IrCl(CO)3 adsorbed on Si-terminated IrSi(011) (axes b < a < c) with 7.6 Si per nm² adsorbed beforehand, 1.57 nm² surface supercell
functional: rev-vdW-DF2
remark: an adsorbed state may be short-lived; it may split as it lands
shortest bond from adsorbate Ir to surface Si: 2.49 Å
shortest bond from adsorbate C to surface Si: 1.89 Å
shortest bond from adsorbate O to surface Si: 1.72 Å
shortest bond from adsorbate Cl to surface Si: 2.46 Å
longest Ir-C bond length within the adsorbate: 2.09 Å
longest C-O bond length within the adsorbate: 1.44 Å